Simulation summary

formula  symmetry  system  method  remark  isotropic ⁶⁷Zn hyperfine coupling a [MHz]  axial ⁶⁷Zn hyperfine coupling b (A∥ = a + 2b) [MHz]
wurtzite ZnO  P63mc, hexagonal  pair made of an O-site vacancy and Li substituting for Zn, charge 0, spin 1/2, about Cs symmetry, nucleus: Zn with 3 O at 1.93 to 1.94 Å, 3.27 Å from the atom with the most spin  PBEsol on HSE06 geometries  this charge is never the stable one; the isotropic part lacks core polarization  79.6  5.25